DFT results

Compound	Symmetry	Case	Functional	Result
TiCdInCl6	P312	(11-20)-oriented surface, 6.6-Å-thick slab	PBEsol	surface formation energy 0.14 J/m²
Co5PtAl2	Amm2	-	PBEsol	a-axis lattice constant 4.096 Å; unit-cell parameter b 5.076 Å; c 8.971 Å; mass density 9.681 g/cm^3; mean nearest-neighbour (NN) spacing 2.461 Å; avg. distance from Pt to its 12 NNs 2.565 Å